First-principles data

* Ni-substituted Σ5 (210)[001] STGB (Ru site) of CsCl-type RuAl, 2.51 solute atoms/nm²: DFT (r2SCAN) (remark: the solute's site lies off the boundary plane) shortest Ni-Al distance 2.39 Å, shortest Ni-Ru distance 2.79 Å, shortest Ni-Ni distance 2.98 Å, expansion normal to the boundary, relative to the clean one -0.04 Å
* rutile-structured SnO2(110) after surface fluorination to 9.3 F/nm², reaction Sn(SCH3)2* + 2 F* → Sn vacancy + SnF2(SCH3)2(g) at a top Sn atom (originally bonded to 5 O and 1 F), 1.29 nm² slab cell: rev-vdW-DF2//r2SCAN+rVV10 (remark: not checked against measurements; a state may be metastable; sensitive to the slab's thickness) desorption energy of the etch product 2.75 eV